First-principles data

Al on Hf's site in a stack of amorphous HfO2 and amorphous SiO2 between TiN(001) electrodes with 1.7 more O per nm², 2.4 Å from the electrode's outer plane at interface 1 (with the amorphous HfO2), at a site bonded to 1 N + 6 O, 8.6×10¹³ per cm²; r2SCAN (remark: one site in one model; not checked against measurements); E_form at the electrode's E_F, chemical potentials from fcc Al and hcp Hf 1.37 eV
amorphous In-Ga-Zn oxide (In:Ga:Zn = 1:1:2), Zn atom (bonded to 5 O; to 4 O without the defect; 3.15 Å from the defect) at an O vacancy holding two H (charge 0; as two H on metals; the missing O was bonded to 2 In and 2 Zn; nearest metals Zn at 2.1 Å, Zn at 2.2 Å, In at 2.2 Å, In at 2.5 Å and Zn at 3.5 Å); r2SCAN (remark: not checked against measurements; a learned potential made the glass; with the core hole its sign may differ); initial-state Zn 1s binding energy relative to the average for zinc in the defect-free film -0.09 eV; change in the atom's initial-state Zn 1s binding energy on introducing the defect -0.14 eV
NbPtGe (space group No. 62), r2SCAN-relaxed structure, b < a < c; r2SCAN + spin-orbit coupling + Boltzmann transport with a constant relaxation time (remark: the same calculation in r2SCAN missed its lab check on Hall coefficients for a constant mean free path); low-field Hall coefficient R_0 for H ∥ a at T = 295 K -0.444 ×10⁻¹⁰ m³/C; ordinary low-field Hall coefficient R_H for B ∥ b at 295 K (negative for electrons) -5.23 ×10⁻¹⁰ m³/C; low-field ordinary Hall coefficient R_H at 295 K for B ∥ c 3.16 ×10⁻¹⁰ m³/C; low-field ordinary Hall constant at 295 K, averaged over field directions (positive if hole-like) -0.838 ×10⁻¹⁰ m³/C
hexagonal close-packed ruthenium metal, Re_Ru–V_Ru, at the global minimum of its migration energy profile; r2SCAN (remark: a rival form or path lies close; the same calculation in PBEsol missed its lab check); trace of the relaxation volume tensor -3.0 Å³
one In atom filling a single Ti vacancy 1.0 Å beneath the Si-terminated (111) facet of TiSi2 (C54), axis convention a < b < c, In relaxes away from the substitutional site; RPBE on rescaled rev-vdW-DF2 geometries (remark: the same calculation in rev-vdW-DF2 missed its lab check on pure metals; the clean surface is partly reconstructed); formation energy of substitutional In at the Ti site relative to InH3(g) − 3/2 H2(g) and Ti(s) 0.30 eV; seg. energy (ref. like site at depth 4.7 Å, negative favors this site) -2.20 eV
atomic C adsorbed on Mo(321) precovered with 9.0 C per nm², 1.11 nm² cell; RPBE//rev-vdW-DF2 (remark: the same calculation in rev-vdW-DF2 missed its lab check on clean surfaces; the surface itself rearranges; the layer rearranges into a higher form than its reference, and a lower one may exist; the search may have missed a lower arrangement of the layer; may include a further rebuilding of the surface); formation energy ΔE_f with respect to gaseous CH4 and H2 2.12 eV; change in adsorption energy relative to the clean surface (positive = weaker binding) 0.78 eV
non-crystalline SiO2 of normal mass density from a bond-switching simulation, one NH3 molecule, at the migration bottleneck of one glass model, inside a ring with 7 Si and 7 O members, centred 2.33 Å from the nearest atom before gas insertion, tightest contact 1.99 Å from guest H to host O; r2SCAN+rVV10 (remark: not checked against measurements; the glass is a bond-switching model); energy barrier for permeation from the gas phase to the highest saddle point on the most favourable path through the glass 0.48 eV; diffusion energy barrier ΔE_diff (top of the easiest pathway through the glass, with the lowest-energy site as zero) 1.32 eV; zero-point vibrational energy correction to the permeation barrier height 0.12 eV
the reaction AlH3(N(CH3)3)* → AlH2(N(CH3)3)* + H* on Al-terminated θ-CuAl2(001) precovered with 2.2 dmap per nm², 1.83 nm² cell, dmap: 1-dimethylamino-2-propoxide; rev-vdW-DF2 (remark: this method missed its lab check on clean surfaces' barriers; the saddle has no imaginary mode on a rigid slab; the surface itself rearranges); saddle-point energy with respect to the gaseous reactant -0.40 eV
a-Si3N4 with 4.3 NH2/nm² and 4.3 NH/nm², reaction [C2H3O2]* + HfCp(OMe)3 → OMe* + [C2H3O2]Hf(C5H5)(OMe)2 (HfCp(OMe)3 = (cyclopentadienyl)trimethoxohafnium) at a full inhibitor layer of acetic acid (bound by AcOH + NH2* → C2H3O2* + NH3; 4.3 per nm²), 1.16 nm² supercell; r2SCAN+rVV10 (remark: not checked against measurements; a higher saddle may lie on the way; from a constrained structure, not a true saddle; its edge-sharing tetrahedra may be unusually reactive; one patch of a glass that a learned potential made; the slab has a lower form); ΔE_TS (vs. separated reactants) 0.54 eV; activation barrier from the adsorbed state 1.37 eV
4H-silicon carbide (space group No. 186), point defect Au_Si, 4H, Si(h) site, charge state -1, 2 unpaired electrons; PBEsol (remark: its small supercell probably lowers the symmetry; from a small supercell, whose images affect the defect strongly; rough, as its distortion may be an artifact of one k-point); d_NN(Au–C) 2.09 Å; separation of gold from its 2nd nearest neighbouring carbon atom 2.11 Å; 3rd shortest Au–C interatomic distance 2.13 Å; separation between gold and its 4th closest neighboring carbon atom 2.13 Å
alpha-Ti (space group P63/mmc), Cu on Ti's site next to a vacancy of Ti, in the lowest form on its migration path; RPBE; local magnetic moment on the solute atom 0.0 μ_B; defect-induced change in total magnetic moment 0.0 μ_B
rutile GeO2 (space group P42/mnm), C on O's site, neutral; PBEsol; C self-force constant along the softest principal axis 8.0 eV/Å²; on-site force constant of C along the intermediate principal axis 20.5 eV/Å²; C self-force constant along the stiffest principal axis 32.9 eV/Å²
clean (110) surface of RuAl, Cl atom (in Cl2MoO2; bonded to Mo) of reacted MoO2Cl2 (split into Cl2MoO (on Al and Ru) and O (on Al and Ru)), adsorption density 1.00 nm⁻²; r2SCAN on r2SCAN+rVV10 geometries (remark: other products may be lower); initial-state Bader charge of Cl (no core hole) -0.53 e; Bader atomic charge q(Cl) in the core-hole final state, hole charge counted 0.03 e; Bader electron gain ΔN of the adsorbate in response to core ionization (overestimates the transferred charge) 0.76
amorphous InGaZnO4 quenched at 3 K/ps, O atom (bonded to 2 In and 1 Ga at 1.83 to 2.12 Å), defect-free, melt-quenched sample 5; r2SCAN with semicore states (remark: such values missed their lab check; a learned potential made the glass); oxygen-17 quadrupolar coupling C_Q 3.90 MHz
intermediate in the aqueous cleavage of the Si-O bond of SiH3-OH by H3PO4, 3 further explicit waters, etchant at 1 mol/L, associative path; at this point: adduct; B3LYP-D4/C-PCM; d(Si–O) for the bond to the leaving group 2.278 Å
α-gallium(III) oxide (space group No. 167), point defect Si_Ga, [defect] = 1×10²⁰ cm⁻³, q = +1, ignoring scattering from mobile carriers; PBEsol (partly with r2SCAN force constants) + T-matrix and Boltzmann transport (remark: the same calculation in r2SCAN missed its lab check on dopants that give free carriers; the defect's scattering is probably a little low); 300 K lattice thermal conductivity k_⊥c 14.3 W/(m K); κ_L ∥ c at room temperature 14.8 W/(m K)